First-principles data

Crystal	Space group	Case	Method	Cell volume per atom [Å^3/atom]
ordered Si0.5Ge0.5	No. 156	-0.5% uniaxial deformation along [1-100]	PET-OMat-S+D3(BJ) (machine-learned potential)	21.2